DFT results

Compound & Symmetry & System & experimental value & Theory & Remark & Result \\
\hline
NiS$_{6}$F$_{2}$ & C2/m & 2D sheet, 1L nanosheet & - & rVV10 & not the ground state & E$_{vac}$ − E$_{CBM}$ 5.11 eV \\
CoPt$_{2}$Cu & P4/mmm & (110)-oriented surface, 3.8 Å slab & - & PET-OMat-S (machine-learned potential) & - & γ$_{surf}$ 1.99 J/m^2 \\
Sc$_{4}$ZrAg & P4/mmm & (110)-oriented surface, 9.0 Å slab & - & SG4 & - & theoretical band gap 0.00 eV \\
Rb$_{2}$CdSn & Cmcm & neutral Rb$_{i}$ defect, 32-atom host supercell & - & DFT (PBEsol) & doubtful & total spin moment per cell 0.316 μ_B; largest on-site spin moment 0.009 μ_B \\
ZrRhAs & F-43m & (110)-oriented surface, 4.3 Å slab & - & HLE17 & - & E$_{vac}$ − E$_{CBM}$ 3.97 eV \\
MnFeAl$_{2}$ & Fm-3m & (110)-oriented surface, 4.1 Å slab & - & DFT-LDA & - & work function 4.58 eV \\
LuTeH & P-6m2 & (11-20)-oriented surface, 5.8 Å slab & - & HISS & - & theoretical band gap 1.92 eV \\
Mn$_{2}$ZnC & P6$_{3}$/mmc & N$_{C}$ defect, dopant: N, 25% & - & DFT (PBEsol) & - & density of states within about 0.4 eV of the Fermi energy 0.649 states/eV per atom; spin polarization near the Fermi level -2.94 %; total spin moment per cell 14.93 μ_B; largest on-site spin moment 1.849 μ_B \\
TaGaOCl4 & #5 & isolated sheet, 3-layer-thick film & - & HSE06 hybrid DFT & - & theoretical direct gap E$_{g}$,dir 3.071 eV; harmonic mean of the directional hole effective masses 0.675 m_e \\
Sc$_{2}$PbHfO$_{6}$ & R3 & Mn$_{Sc}$ defect (site 2 of 2), 1 in every 8 substituted & - & r2SCAN+rVV10 & - & total spin moment per cell 4 μ_B; largest on-site spin moment 3.533 μ_B \\
Pt6CuAgZn & Fmm2 & - & - & DFT (PBEsol) & - & formation energy -0.13 eV/atom \\
TaPd$_{2}$Cu & I4/mmm & neutral V$_{Pd}$ defect, 32-atom cell, μ$_{i}$ = μ$_{i}$(pure element) & - & HSE06 hybrid DFT & doubtful: it includes the strain energy of another functional's geometry & energy of formation 2.91 eV \\
Sc$_{2}$MoO$_{6}$ & I-42m & - & - & r2SCAN meta-GGA & - & theoretical band gap 3.47 eV \\
LaRhPtAl$_{2}$ & P4/nmm & neutral V$_{Pt}$ defect, 30-atom host supercell & - & DFT (PBEsol) & - & density of states within about 0.4 eV of the Fermi energy 0.599 states/eV per atom \\
AgGaP$_{2}$Se$_{6}$ & P-31c & 2D sheet, 1L nanosheet & bulk AgGaP2Se6 (β, trigonal): band gap = 1.91 eV & HSE06+D3 & - & theoretical band gap 1.94 eV \\
Ba$_{2}$CdH$_{6}$ & I4/mmm & In$_{Cd}$ defect, 1 in every 5 substituted & - & r2SCAN meta-GGA & - & substitution energy E$_{sub}$ 1.09 eV \\
Hf$_{2}$Ir$_{2}$CoNiAl$_{2}$ & P-4m2 & Pt$_{Ir}$ defect (site 1 of 2), 1 in every 8 substituted & - & r2SCAN meta-GGA & doubtful & unit cell dimension a 4.377 Å; c-axis lattice parameter 6.230 Å; average distance from the dopant site to its 8 nearest neighbors 2.704 Å; relative variation of the volume per atom 0.459 % \\
In$_{2}$AlN$_{3}$ & Cm & neutral Cu$_{i}$ defect, 36-atom cell, μ$_{i}$ = μ$_{i}$(pure element) & - & r2SCAN meta-GGA & - & energy of formation 3.87 eV \\
MnFe3Ni2 & C2/m & - & - & MACE-MPA-0 (machine-learned potential) & - & lowest optical-branch frequency at the BZ center (negative for an imaginary mode) 117.3 cm⁻¹ \\
MgRu$_{2}$Ge$_{2}$ & I4/mmm & - & - & r2SCAN meta-GGA & - & theoretical band gap 0.00 eV \\
VRuNiGa & I-4m2 & (100)-oriented surface, 5.7 Å slab & - & r2SCAN+rVV10 & - & density of states within about 0.2 eV of the Fermi energy 0.817 states/eV per atom \\
CaCo$_{5}$Zn$_{7}$ & C2 & neutral Zn$_{Co}$ defect (next to 4 Co and 6 Zn), 26-atom cell, μ$_{i}$ = μ$_{i}$(pure element) & - & r2SCAN meta-GGA & - & energy of formation -0.22 eV \\
Ba2LaRuO6 & P-1 & F substituting for O (site 3 of 3), 1 in 24 & - & r2SCAN meta-GGA & not the ground state & unit cell dimension a 6.033 Å; b 6.022 Å; c-axis lattice parameter 6.088 Å; mean dopant–nearest-neighbour distance 2.135 Å; relative variation of the volume per atom 0.368 % \\
HfMnO$_{4}$ & P2/c & - & - & HSE06 hybrid DFT & not the ground state & separation of the closest pair of atoms 1.836 Å \\
Y$_{3}$ScAl$_{4}$ & Im-3m & - & - & HSE06 hybrid DFT & - & density of states within about 0.4 eV of the Fermi energy 0.305 states/eV per atom; YAl–ScAl mixing energy (Pm-3m endmembers as reference) 25.21 meV atom⁻¹ \\
TaGe & F-43m & - & - & r2SCAN meta-GGA & - & density of states within about 0.4 eV of the Fermi energy 0.717 states/eV per atom \\
SnHgS$_{2}$ & R-3m & - & - & HSE06 hybrid DFT & - & V/N 28.3 Å^3/atom \\
Ta$_{2}$RhNi$_{8}$ & P-1 & - & - & BLYP & doubtful: the average over energy may be far from the value at the Fermi level itself, and can even change the other way & density of states within about 0.4 eV of the Fermi energy 0.993 states/eV per atom \\
RbAuZnS2 & C2/m & - & - & HSE06 hybrid DFT & - & theoretical largest eigenvalue gap in the neighborhood of the Fermi level 2.737 eV; theoretical E$_{LUMO}$ − E$_{HOMO}$ 2.737 eV \\
cubic strontium titanate & - & Gd$_{Sr}$ defect, 1 in every 8 substituted & - & r2SCAN meta-GGA & doubtful & total spin moment per cell 6.804 μ_B; largest on-site spin moment 6.740 μ_B \\
Ba2IrZnO6 & #225 & Cl_O, on 1 of 18 sublattice sites & - & DFT (PBEsol) & not the ground state; doubtful: the moment doesn't fit the electron count, so bands are partly filled on this k-mesh & density of states within about 0.4 eV of the Fermi energy 0.386 states/eV per atom; spin polarization near the Fermi level -9.92 %; total spin moment per cell 7.784 μ_B; largest on-site spin moment 1.168 μ_B \\
In$_{2}$Ga$_{4}$Te$_{3}$S$_{3}$ & - & Sb$_{Te}$ defect (next to 1 Ga and 2 In) in a sheet, dopant: Sb, 16.7% & - & TASK & doubtful & work function 5.64 eV \\